Simulation summary

According to Boltzmann equation in r²SCAN, AlSbO₄ (space group Cmmm) (temperature: 300) has an orientation-averaged phonon thermal conductivity at 300 K from r²SCAN Boltzmann transport calculations of 43.91 W/m-K, a lowest principal lattice thermal conductivity at 300 K from the phonon Boltzmann equation with r2SCAN force constants of 27.69 W/m-K, a ratio of maximum to minimum directional lattice thermal conductivity at 300 K from the Boltzmann transport equation with the r2SCAN functional of 2.11, a ⟨Γ/ω⟩ (phonon BTE, r2SCAN, 300 K) of 0.76 % and a relative coherence contribution to the lattice thermal conductivity at 300 K (BTE, r2SCAN) of 0.62 %.